First-principles data

With r2SCAN with HSE06 band edges, we obtain for Si(i) in ordered Hf0.5Zr0.5O2 in P-1, triclinic (chemically ordered alloy) (remark: a lower state may be missing; the host's gap may be too narrow) a charge-state transition level (0/2+) referenced to the VBM of 4.22 eV and a charge-state transition level (0/2+) under the CBM of 1.16 eV. Calculations on nitrogen incorporated in place of oxygen in an amorphous oxide of In, Ga and Zn in the atomic ratio 4:2:3 (original O-site coordination: Ga, Zn and In at 1.85, 1.87 and 2.14 Å, respectively) with HSE (remark: a learned potential made the glass; not checked against measurements, and a related check on crystals missed; one site in one model) yield a charge-state transition level (1-/1+) referenced to the VBM of 1.40 eV. Calculations on Ag-for-W substitution in a freestanding 2H-phase WS2 monolayer with HSE (remark: such values missed their lab check) yield a charge-state transition level (2-/1-) referenced to the VBM of 2.59 eV, a charge-state transition level (2-/1-) under the CBM of -0.23 eV and a (-1/-2) transition level referenced to vacuum of -3.52 eV. Calculations on W(i) in cubic Dy2O3 with HSE (remark: a lower state may be missing; spin-orbit coupling matters here, and is left out; less sure for a partly filled d or f shell; the host's gap may be too narrow; this method missed its lab check) yield a charge-state transition level (2+/3+) referenced to the VBM of 3.15 eV, a charge-state transition level (2+/3+) under the CBM of 2.33 eV, a charge-state transition level (1+/2+) referenced to the VBM of 3.44 eV, a charge-state transition level (1+/2+) under the CBM of 2.03 eV, a charge-state transition level (0/1+) referenced to the VBM of 4.30 eV and a charge-state transition level (0/1+) under the CBM of 1.17 eV.